Within RPBE//rev-vdW-DF2, the reaction Al(CH2CHCH2)(N(CH3)2)* → Al(N(CH3)2)* + CH2CHCH2* on Al/Rh-terminated RhAl(110) is found to have a forward barrier E$_{a}$,fwd, referenced to the adsorbed reactant of 0.42 eV.

CHNH$_{2}$* dissociation to NH$_{2}$* + CH* on Si-terminated TiSi$_{2}$ (C54) (111) was studied in r2SCAN+rVV10//rev-vdW-DF2 (remark: the same calculation in rev-vdW-DF2 missed its lab check), where its forward barrier E$_{a}$,fwd, referenced to the adsorbed reactant equals 1.10 eV.

Within optB88-vdW//rev-vdW-DF2, the reaction Ti(cyclo[CCHCHCHCH])(N(CH3)2)3* → Ti(N(CH3)2)3* + cyclo[CCHCHCHCH]* on Si-terminated TiSi(210) (axes b < c < a) (remark: the same calculation in rev-vdW-DF2 missed its lab check) is found to have a forward barrier E$_{a}$,fwd, referenced to the adsorbed reactant of 0.95 eV.

the reaction CH3C(C)CHC(CH)CH3* → CH3C(CH)CHC(C)CH2* + H* on Ru(10-15) was studied in r2SCAN+rVV10//rev-vdW-DF2 (remark: the same calculation in rev-vdW-DF2 missed its lab check), where its forward barrier E$_{a}$,fwd, referenced to the adsorbed reactant equals 0.08 eV.

the H-transfer step from adsorbed CCH$_{2}$CHC to the Ir(211) surface, CCH$_{2}$CHC* → CCHCHC* + H* was studied in rev-vdW-DF2 (remark: this method missed its lab check), where its forward barrier E$_{a}$,fwd, referenced to the adsorbed reactant equals 0.95 eV.

the elementary step SiN(CH$_{3}$)$_{2}$* → N(CH$_{3}$)$_{2}$* + Si* on the Si-terminated (110) surface of Mo$_{5}$Si$_{3}$ was studied in r2SCAN+rVV10//rev-vdW-DF2 (remark: the same calculation in rev-vdW-DF2 missed its lab check), where its forward barrier E$_{a}$,fwd, referenced to the adsorbed reactant equals 1.19 eV.

the reaction Ta(NH)F* → TaF* + NH* on N-terminated ε-TaN(10-11) was studied in RPBE//rev-vdW-DF2 (remark: the saddle has no imaginary mode on a rigid slab), where its forward barrier E$_{a}$,fwd, referenced to the adsorbed reactant equals 0.86 eV.

the surface dissociation step CH$_{3}$N(CH)CH$_{2}$CH$_{2}$N(CH$_{3}$)CH$_{3}$* + * → CH$_{3}$N(C)CH$_{2}$CH$_{2}$N(CH$_{3}$)CH$_{3}$* + H* on Al/Ni-terminated NiAl(110) was studied in optB88-vdW//rev-vdW-DF2 (remark: the same calculation in rev-vdW-DF2 missed its lab check), where its forward barrier E$_{a}$,fwd, referenced to the adsorbed reactant equals 0.88 eV.

the reaction Ti(NH3)CpCl3* → Ti(NH2)CpCl3* + H* on N/Ti-terminated TiN(100) was studied in r2SCAN+rVV10//rev-vdW-DF2 (remark: the same calculation in rev-vdW-DF2 missed its lab check), where its forward barrier E$_{a}$,fwd, referenced to the adsorbed reactant equals 0.50 eV.

Within rev-vdW-DF2, the reaction Ru(acac)* → Ru(CH3C(O)CC(CH3)O)* + H* on Al-terminated RuAl(100) (acac: acetylacetonate) (remark: this method missed its lab check; the barrier may be too low, as DFT didn't follow the whole path) is found to have a forward barrier E$_{a}$,fwd, referenced to the adsorbed reactant of 1.26 eV.

the O-transfer step from adsorbed OC(O)CC(O)CF$_{2}$O to the Cu(111) surface, OC(O)CC(O)CF$_{2}$O* → CF$_{2}$C(O)CC(O)O* + O* was studied in optB88-vdW//rev-vdW-DF2 (remark: the same calculation in rev-vdW-DF2 missed its lab check), where its forward barrier E$_{a}$,fwd, referenced to the adsorbed reactant equals 1.30 eV.

the reaction Cu(acac)2* → Cu(acac)* + acac* on Al-terminated θ-CuAl2(001) precovered with 2.7 C2H5 per nm² (1.83 nm² cell, acac: acetylacetonate) was studied in RPBE//rev-vdW-DF2 (remark: the surface itself rearranges; a bond is so stretched that an adsorbate may be little more than its pieces; it may split as it lands; the saddle has no imaginary mode on a rigid slab), where its forward barrier E$_{a}$,fwd, referenced to the adsorbed reactant equals 0.09 eV.

Within optB88-vdW//rev-vdW-DF2, the surface dissociation step SiHCl$_{2}$* + * → SiCl$_{2}$* + H* on Co/Si-terminated CoSi$_{2}$(110) (remark: the same calculation in rev-vdW-DF2 missed its lab check) is found to have a forward barrier E$_{a}$,fwd, referenced to the adsorbed reactant of 0.09 eV.

the reaction Mo(OH)Cl3* → MoCl3* + OH* on Mo(110) was studied in RPBE//rev-vdW-DF2 (remark: the path may rise further; only an estimate, as no saddle converged; further bonds break past the saddle; the top lies below the separated reactants or products), where its forward barrier E$_{a}$,fwd, referenced to the adsorbed reactant equals 0.15 eV.

Within RPBE//rev-vdW-DF2, the reaction RhO(cod)* → RhO* + cod* on Rh(111) (cod: 1,5-cyclooctadiene) (remark: DFT didn't follow the whole path) is found to have a forward barrier E$_{a}$,fwd, referenced to the adsorbed reactant of 2.21 eV.

Within r2SCAN+rVV10//rev-vdW-DF2, the reaction Si2* → 2 Si* on Si-terminated tetragonal WSi2(112) (remark: the same calculation in rev-vdW-DF2 missed its lab check; the surface itself rearranges; the saddle has no imaginary mode on a rigid slab) is found to have a forward barrier E$_{a}$,fwd, referenced to the adsorbed reactant of 0.36 eV.

the H-transfer step from adsorbed CH$_{3}$CH(CH$_{3}$)NCHCNC(CH$_{3}$)CH$_{3}$ to the Ni(111) surface, CH$_{3}$CH(CH$_{3}$)NCHCNC(CH$_{3}$)CH$_{3}$* → CH$_{3}$CH(CH$_{3}$)NCHCNC(CH$_{2}$)CH$_{3}$* + H* was studied in optB88-vdW//rev-vdW-DF2 (remark: the same calculation in rev-vdW-DF2 missed its lab check), where its forward barrier E$_{a}$,fwd, referenced to the adsorbed reactant equals 0.92 eV.

the reaction CN* → C* + N* on Si-terminated NbSi2(10-12) was studied in RPBE//rev-vdW-DF2 (remark: the surface itself rearranges; a much lower path may exist), where its forward barrier E$_{a}$,fwd, referenced to the adsorbed reactant equals 1.59 eV.

the reaction Mo((CH3)3CN)2(N(CH3)2)(NH)* → Mo((CH3)3CN)2(N(CH3)2)N* + H* on Mo/N-terminated β-Mo2N(001) was studied in r2SCAN+rVV10//rev-vdW-DF2 (remark: the same calculation in rev-vdW-DF2 missed its lab check; the program warned about an electronic state), where its forward barrier E$_{a}$,fwd, referenced to the adsorbed reactant equals 1.28 eV.

the reaction N(CH3)2* → CH3NCH2* + H* on Sc/Si-terminated ScSi(010) (axes c < a < b) was studied in optB88-vdW//rev-vdW-DF2 (remark: the same calculation in rev-vdW-DF2 missed its lab check), where its forward barrier E$_{a}$,fwd, referenced to the adsorbed reactant equals 1.00 eV.

Within rev-vdW-DF2, the reaction Al(N(CH3)3)* → Al* + N(CH3)3* on Al-terminated γ-TiAl(110) (remark: this method missed its lab check) is found to have a forward barrier E$_{a}$,fwd, referenced to the adsorbed reactant of 0.86 eV.

the Al(C$_{2}$H$_{5}$)I$_{2}$* fragmentation step giving AlI$_{2}$* + C$_{2}$H$_{5}$* on an Al$_{3}$Sc(111) slab with an Al/Sc mixed termination was studied in rev-vdW-DF2 (remark: this method missed its lab check), where its forward barrier E$_{a}$,fwd, referenced to the adsorbed reactant equals 1.11 eV and its transition-state energy referenced to the vapour-phase reactant equals -1.25 eV.